DFT results

Ag2MgGeTe4 in I-42m by DFT (r2SCAN) => energy of formation -0.32 eV per atom
SrAgInP2 in P3m1 by DFT (r2SCAN) => energy of formation -0.64 eV per atom
Li₄Al₂Ti₅Nb₄O₂₅ in P1, no. 1 by HSEsol, of the electrons alone, at long wavelengths => refractive index 2.096, birefringence 0.052
(C₂H₆)(CH₄)(HCl)₂(PBrF₂) in P1, no. 1, (102) face by r2SCAN+rVV10 (remark: perhaps lowered by a distortion) => surface energy 0.09 J/m²